Calculated properties

## α-quartz silica (P3$_2$21, trigonal), pair made of a substitutional N impurity at the O site and a substitutional N impurity at the O site, charge -1, spin 1/2, about C1 symmetry, nucleus: O with 2 Si at 1.60 to 1.64 Å, 5.05 Å from the atom with the most spin
DD-PBE0 on HSE06 geometries results
remark: HSE06, which gave the structure, may spread the hole too far
isotropic ¹⁷O HFCC: -3.69 MHz
anisotropic ¹⁷O hyperfine coupling constant b (A∥ = a + 2b): -0.75 MHz
nuclear quadrupole coupling constant of ¹⁷O: -5.39 MHz
net unpaired spin inside the atomic Voronoi polyhedron: 0.004 electrons